With DFT-PBEsol, we obtain for hcp Re (+1.5% isotropic strain within the (0001) plane) (remark: doubtful) a ⟨vF⟩ of 4.677 10⁵ m/s.